Simulation summary

r²SCAN gives Cu1 Ru1 Sc1 Zn1 (Pmmm, No. 47) a Vzz(Zn) of -3.60 ×10²¹ V/m², an asymmetry parameter η of the Zn EFG tensor of 0.87, a Zn NQCC (absolute value) of 10.6 MHz and a highest-frequency Zn NQR line of 2.87 MHz.
r²SCAN gives As1 Pd1 Sm1 (P6_3mc, No. 186) a Vzz(As) of -5.49 ×10²¹ V/m², an asymmetry parameter η of the As EFG tensor of 0.00, an As NQCC (absolute value) of 41.3 MHz and a highest-frequency As NQR line of 20.6 MHz.
r2SCAN+rVV10 gives Cs5 I1 P2 (I4/mcm, No. 140) a Vzz(P) of 10.4 ×10²¹ V/m², an asymmetry parameter η of the P EFG tensor of 0.08, a Vzz(I) of 3.06 ×10²¹ V/m², an asymmetry parameter η of the I EFG tensor of 0.00, an I NQCC (absolute value) of 50.9 MHz and a highest-frequency I NQR line of 15.3 MHz.
r2SCAN+rVV10 predicts that As1 Bi1 Te3 (P2_1/m, No. 11) has a Vzz(Bi) of -2.86 ×10²¹ V/m², an asymmetry parameter η of the Bi EFG tensor of 0.85, a Bi NQCC (absolute value) of 29.2 MHz, a highest-frequency Bi NQR line of 4.56 MHz, a Vzz(As) of -3.04 ×10²¹ V/m² and an asymmetry parameter η of the As EFG tensor of 0.04.
r2SCAN+U+rVV10 predicts that I6 Na1 Rb1 V1 (P312, No. 149) has a Vzz(Rb) of -0.50 ×10²¹ V/m², an asymmetry parameter η of the Rb EFG tensor of 0.00, a Rb NQCC (absolute value) of 1.60 MHz, a highest-frequency Rb NQR line of 0.800 MHz, a Vzz(Na) of 0.193 ×10²¹ V/m² and an asymmetry parameter η of the Na EFG tensor of 0.00.
r²SCAN gives YCoRu (Imma) a Vzz(Y) of -2.95 ×10²¹ V/m², an asymmetry parameter η of the Y EFG tensor of 0.59, a Vzz(Co) of 1.47 ×10²¹ V/m², an asymmetry parameter η of the Co EFG tensor of 0.68, a Co NQCC (absolute value) of 14.9 MHz and a highest-frequency Co NQR line of 3.04 MHz.
r2SCAN+rVV10 predicts that C18H14N2O (C2/c, No. 15) has a Vzz(O) of 14.0 ×10²¹ V/m², an asymmetry parameter η of the O EFG tensor of 0.17, an O NQCC (absolute value) of 8.66 MHz, a highest-frequency O NQR line of 2.58 MHz, a Vzz(N) of -8.58 ×10²¹ V/m² and an asymmetry parameter η of the N EFG tensor of 0.11.
r2SCAN+rVV10 predicts that C11H11NO6 (P-1) has a Vzz(N) of -4.59 ×10²¹ V/m², an asymmetry parameter η of the N EFG tensor of 0.23, a N NQCC (absolute value) of 2.27 MHz and a highest-frequency N NQR line of 1.83 MHz.
r2SCAN+rVV10 predicts that C4H6LiN3O6 (P-1, No. 2) has a Vzz(Li) of 0.108 ×10²¹ V/m², an asymmetry parameter η of the Li EFG tensor of 0.87, a Li NQCC (absolute value) of 0.104 MHz and a highest-frequency Li NQR line of 0.058 MHz.
r2SCAN+U predicts that Mn2 O6 Sn1 Ti1 (R3, No. 146) has a Vzz(Ti) of 0.93 ×10²¹ V/m², an asymmetry parameter η of the Ti EFG tensor of 0.00, a Ti NQCC (absolute value) of 5.54 MHz, a highest-frequency Ti NQR line of 1.19 MHz, a Vzz(Sn) of 2.57 ×10²¹ V/m² and an asymmetry parameter η of the Sn EFG tensor of 0.00.
r2SCAN+rVV10 predicts that F1 N1 Si1 (Pmn2_1, No. 31) has a Vzz(Si) of 1.79 ×10²¹ V/m², an asymmetry parameter η of the Si EFG tensor of 0.45, a Vzz(N) of -5.55 ×10²¹ V/m², an asymmetry parameter η of the N EFG tensor of 0.02, a N NQCC (absolute value) of 2.74 MHz and a highest-frequency N NQR line of 2.07 MHz.
r²SCAN gives Sc2Pd2Al3 (C2/m) a Vzz(Sc) of -2.01 ×10²¹ V/m², an asymmetry parameter η of the Sc EFG tensor of 0.54, a Sc NQCC (absolute value) of 10.7 MHz, a highest-frequency Sc NQR line of 2.22 MHz, a Vzz(Pd) of 4.28 ×10²¹ V/m² and an asymmetry parameter η of the Pd EFG tensor of 0.90.
r²SCAN gives Co3 Fe1 La2 (Cmcm, No. 63) a Vzz(La) of -6.87 ×10²¹ V/m², an asymmetry parameter η of the La EFG tensor of 0.17, a La NQCC (absolute value) of 34.2 MHz, a highest-frequency La NQR line of 7.31 MHz, a Vzz(Fe) of -4.14 ×10²¹ V/m² and an asymmetry parameter η of the Fe EFG tensor of 0.62.
r²SCAN predicts that Mn6 Pt1 Rh1 (P4/mmm, No. 123) has a Vzz(Rh) of -4.16 ×10²¹ V/m² and an asymmetry parameter η of the Rh EFG tensor of 0.12.
r2SCAN+rVV10 gives Bi4 Ca2 Zn3 (Cmce, No. 64) a Vzz(Ca) of 0.79 ×10²¹ V/m², an asymmetry parameter η of the Ca EFG tensor of 0.51, a Ca NQCC (absolute value) of 0.775 MHz and a highest-frequency Ca NQR line of 0.162 MHz.
r²SCAN predicts that B1 Ni1 Rh1 (C2/m, No. 12) has a Vzz(Ni) of -2.84 ×10²¹ V/m², an asymmetry parameter η of the Ni EFG tensor of 0.26, a Ni NQCC (absolute value) of 11.1 MHz, a highest-frequency Ni NQR line of 5.63 MHz, a Vzz(Rh) of -1.75 ×10²¹ V/m² and an asymmetry parameter η of the Rh EFG tensor of 0.56.